At the BEEF-vdW level, In replacing Zn (In_Zn) in cubic BaZn3P3 [Pm-3n] (on 1 of 12 sublattice sites) shows a density of states within about 0.4 eV of the Fermi energy of 0.147 states/eV per atom. According to MACE-MPA-0 (machine-learned potential), tetragonal V2CoNi2Si4 [I4mm] (remark: without LO-TO splitting) has a highest optical phonon frequency at Γ of 326 cm-1. At the DFT-PBEsol level, a neutral P self-interstitial (P_i) in hexagonal Na3Ca3AlP4 [P6_3mc] (cell size N_atoms = 44) shows a calculated largest energy gap near the Fermi level of 0.447 eV and a calculated HOMO-LUMO energy gap ΔE_HL of 0.000 eV. According to DFT-PBEsol, neutral antisite Rh on the Ru sublattice (Rh_Ru) in tetragonal Zr3RuRh2 [P4/mmm] (cell size N_atoms = 24) has a density of states within about 0.4 eV of the Fermi energy of 0.840 states/eV per atom. At the MS1 level, CrP2 [C2/m] shows a calculated bandgap energy of 0.00 eV. At the DFT (r2SCAN) level, monoclinic Mg2AgInS4 [Cm] shows a lattice parameter a of 14.78 angstrom, a lattice constant b of 4.063 angstrom, a unit-cell parameter c of 7.053 angstrom, a theoretical density of 3.527 g cm⁻³, an average nearest-neighbor distance of 2.444 angstrom and a lattice angle β of the conventional cell of 117.4 °. According to PET-MAD-S 1.6 (machine-learned potential), monoclinic Sc4As2PSe [P2/m] has a volume of 20.1 Å3/atom. At the DFT-PBEsol level, trigonal potassium hexafluorostannate [P-3m1] shows an orientationally averaged electronic relative permittivity ε_r,∞ of 2.139, an orientationally averaged refractive index in the long-wavelength limit of 1.462 and an optical birefringence (extraordinary minus ordinary) of -0.012. At the DFT (r2SCAN) level, the (010) surface of Y2CoSi2 [C2/m] (4.1 Å film) shows a net magnetic moment μ of 0.23 μB per atom. According to r²SCAN+rVV10, rhombohedral TaWS4 [R3m] has a density of states within about 0.4 eV of the Fermi energy of 0.332 states/eV per atom. At the DFT (r2SCAN) level, VMnS4 [P-1] shows a net magnetic moment μ of 0.67 μB per atom. According to hybrid DFT (HSE06), the hexagonal Y3RhPd2Sn3(10-10) surface [P-62m] (film 13.0 angstroms in thickness) (remark: doubtful: it includes the strain energy of another functional's geometry) has a surface energy γ of 1.34 J m⁻².